Computed values

At the mTASK level, triclinic TeSe3O (space group P1) shows a mean electron mass of 1.14 electron masses.
At the HSEsol level, trigonal Zr2Al2BaO8 (space group P-3) shows a mean electron mass of 0.53 electron masses.
At the EV93 level, La4SiGeBr4 (space group P2/m) (+3.6% shear strain between [100] and [010]) (remark: doubtful) shows a mean electron mass of 0.44 electron masses.
According to HSE06, cubic CsPCl6 (space group F-43m) has a mean electron mass of 0.90 electron masses.
According to GFN1-xTB (tight binding), tetragonal SnSi5N8 (space group I-4) has a mean electron mass of 0.91 electron masses.
At the PBEsol+D3(BJ) level, orthorhombic CClN (space group Pmmn) (under 3 GPa) shows a mean electron mass of 0.73 electron masses.
According to PBEsol, rhombohedral Cd5SSeTe3 (space group R3m) (+4.5% biaxial strain parallel to (0001)) has a mean electron mass of 0.06 electron masses.
At the r²SCAN+D3(BJ) level, monoclinic C10H8BrN3O2 (space group P2_1/m) (remark: doubtful) shows a mean electron mass of 8.83 electron masses.
At the GFN1-xTB (tight binding) level, hexagonal boron nitride (space group P-6m2) (+1% [1-100] uniaxial strain) (remark: doubtful) shows a mean electron mass of 1.51 electron masses.
According to PBEsol, orthorhombic Cd2Mg2RbKCs2Sb4 (space group Fmm2) (remark: doubtful: the gap is so narrow that the bands may be inverted) has a mean electron mass of 0.14 electron masses.
At the vdW-DF level, cubic cesium hexafluoroplatinate(IV) (space group Fm-3m) (in the unit cell of Cs2NiF6) shows a mean electron mass of 3.84 electron masses.
According to PBEsol, an atomically thin sheet of magnesium chloride (-0.5% equibiaxial in-plane strain) has a mean electron mass of 0.40 electron masses.
According to HSE06+D3, orthorhombic C10H4F2O2S (space group Pnma) has a mean electron mass of 2.61 electron masses.
At the HSE06 level, tetragonal Bi2Sb4O8BrCl (space group I4/mmm) shows a mean electron mass of 0.29 electron masses.
According to PBEsol, triclinic GaB4As3PSb (space group P1) (+2% biaxial strain parallel to (100)) (remark: doubtful) has a mean electron mass of 0.32 electron masses.
At the PBEsol level, rhombohedral Cd4PbTe5 (space group R3m) shows a mean electron mass of 0.14 electron masses.
At the GLLB-SC level, monoclinic AsS3F (space group Pc) (remark: doubtful) shows a mean electron mass of 1.22 electron masses.
At the PBEsol level, orthorhombic GaZnF5 (space group Immm) (+1.5% [100] uniaxial strain) shows a mean electron mass of 0.42 electron masses.
According to r²SCAN, trigonal MnTl2F6 (space group P-3m1) has a mean electron mass of 3.62 electron masses.
At the PBEsol level, monoclinic potassium tetrachloroaurate (space group C2/c) (in the unit cell of RbAuCl4) (remark: doubtful) shows a mean electron mass of 4.18 electron masses.
According to PBEsol, InGaAl2P4 (space group R3m) has a mean electron mass of 0.35 electron masses.
According to r²SCAN, orthorhombic TiCdAg2SSe3 (space group Amm2) has a mean electron mass of 0.99 electron masses.
At the r²SCAN level, Ga2Al5P4As3 (space group R3m) (on the lattice of In2Al5P4As3) shows a mean electron mass of 0.36 electron masses.
At the PBEsol level, trigonal AlCsSe2O8 (space group P-3m1) (under 8 GPa) shows a mean electron mass of 0.50 electron masses.